Calculated properties

crystal, space group, case, theory, formation energy per atom [eV/atom]
PoSbBr, "P3m1, #156", "isolated sheet, 1 layer", PET-MAD-S 1.6+D3(BJ) (machine-learned potential), -0.31